First-principles data

La₂SnSe (P4/mmm) was studied in PBEsol, where its lowest ω_opt(Γ) (< 0 if imaginary) equals 62.16 cm⁻¹.

Within HSE06, LiYPtSi (F4̄3m) is found to have a lowest ω_opt(Γ) (< 0 if imaginary) of 142.2 cm⁻¹.

Ti₃NbC₃N (Amm2) was studied in SevenNet-l3i5 (machine-learned potential), where its lowest ω_opt(Γ) (< 0 if imaginary) equals 162.6 cm⁻¹.

Within Hartree-Fock+SOC, GaGeP (P3m1) (+1.5% shear strain between [0001] and [11-20]) is found to have a lowest ω_opt(Γ) (< 0 if imaginary) of 82.03 cm⁻¹.

paramontroseite VO₂ (Pnma) (+2.4% biaxial strain in the (010) plane, other dimensions held) was studied in SevenNet-0 (machine-learned potential) (remark: doubtful: it relaxed to a cell whose proportions differ from the given one's by over 8%), where its lowest ω_opt(Γ) (< 0 if imaginary) equals -67.72 cm⁻¹.

Within PBEsol, CsYBiH (P3m1) (on the lattice of CsInBiH) is found to have a lowest ω_opt(Γ) (< 0 if imaginary) of 54.22 cm⁻¹, an average electronic part of the relative permittivity of 6.727, a static refractive index n(0) averaged over directions of 2.594 and a signed birefringence (nε − nω) of -0.352.

HfZr3Pd2 (P4mm) (at 2 GPa) was studied in SevenNet-0 (machine-learned potential), where its lowest ω_opt(Γ) (< 0 if imaginary) equals 51.25 cm⁻¹.

hexagonal InGaO₃ (at 3 GPa) was studied in r²SCAN, where its lowest ω_opt(Γ) (< 0 if imaginary) equals 87.57 cm⁻¹.

Within PBEsol, thortveitite-type Cr₂P₂O₇ (remark: not the ground state) is found to have a lowest ω_opt(Γ) (< 0 if imaginary) of 42.95 cm⁻¹.

La3Bi6SbAs2 (C2/m) (+1% biaxial strain in the (010) plane) was studied in PET-OMat-S (machine-learned potential) (remark: doubtful: it relaxed to a cell whose proportions differ from the given one's by over 8%), where its lowest ω_opt(Γ) (< 0 if imaginary) equals 16.98 cm⁻¹.

Within PBEsol, Hf₂IrAg (P4/mmm) is found to have a lowest ω_opt(Γ) (< 0 if imaginary) of -58.24 cm⁻¹.

1T-SiTe₂ (+2% uniaxial strain along [11-20], other dimensions held) was studied in optB88-vdW, where its lowest ω_opt(Γ) (< 0 if imaginary) equals 76.57 cm⁻¹.

Within r²SCAN, LaTaN2O (Pmc21) is found to have a lowest ω_opt(Γ) (< 0 if imaginary) of 68.00 cm⁻¹.

Within r²SCAN, ordered Cs₀.₅Na₀.₅LiSnS₂ (Cm) is found to have a lowest ω_opt(Γ) (< 0 if imaginary) of 14.25 cm⁻¹, an average electronic part of the relative permittivity of 4.582 and a static refractive index n(0) averaged over directions of 2.140.

O1-NiO₂ (+3% shear strain between [11-20] and [0001]) was studied in HSE06+D3, where its lowest ω_opt(Γ) (< 0 if imaginary) equals 574.4 cm⁻¹.

As measured, unstrained SrWO4 (I41/a) has a refractive index of 1.8618 (at 589 nm, in the basal plane). scheelite SrWO4 (I41/a) (-1.6% uniaxial strain along [110]) was studied in PBEsol, where its lowest ω_opt(Γ) (< 0 if imaginary) equals 66.59 cm⁻¹, its average electronic part of the relative permittivity equals 3.640 and its static refractive index n(0) averaged over directions equals 1.908.

Within PBEsol, Pb₂MgSnTe₄ (R3m) (-2% biaxial strain in the (11-20) plane) is found to have a lowest ω_opt(Γ) (< 0 if imaginary) of 43.97 cm⁻¹.

CaReF6 (R-3) was studied in HSE06, where its lowest ω_opt(Γ) (< 0 if imaginary) equals 38.40 cm⁻¹.

Within PBEsol, HfNiAl₅ (P4/mmm) is found to have a lowest ω_opt(Γ) (< 0 if imaginary) of 142.4 cm⁻¹, a basal-plane resistivity due to electron-phonon scattering at 300 K of 15.11 μΩ cm, a phonon contribution to the c-axis resistivity at 300 K of 30.88 μΩ cm, an EPC constant λ of 0.378 and a conduction-electron mean free path at 300 K of 8.202 nm.

ordered BaPdSi₀.₅Ge₂.₅ (Amm2) (+2.4% shear strain between [010] and [100]) was studied in PBEsol, where its lowest ω_opt(Γ) (< 0 if imaginary) equals 83.03 cm⁻¹.

Within PBEsol, TiPd₂ (I4/mmm) (+1% uniaxial strain along [100]) is found to have a lowest ω_opt(Γ) (< 0 if imaginary) of 140.7 cm⁻¹.

Within HSE06, SrN₆ (Fddd) (at 7.5 GPa) is found to have a lowest ω_opt(Γ) (< 0 if imaginary) of -53.65 cm⁻¹.

ordered In₀.₆Al₀.₄P₀.₈Sb₀.₂ (Imm2) (-0.8% uniaxial strain along [100]) was studied in SevenNet-0 (machine-learned potential), where its lowest ω_opt(Γ) (< 0 if imaginary) equals 43.46 cm⁻¹.

Within HSE06, Ta₂ZnAl (I4/mmm) is found to have a lowest ω_opt(Γ) (< 0 if imaginary) of 85.21 cm⁻¹.